Simulation summary

When trigonal Mg3CdZn2O6 (P3m1) (under biaxial strain of -2% in the (0001) plane) is calculated with DFT (PBE), the (0001) out-of-plane strain is 1.859 %. We ran optB88-vdW on rhombohedral BeAg4O6 (R-3m) and found that its formation energy per atom is -0.55 eV per atom.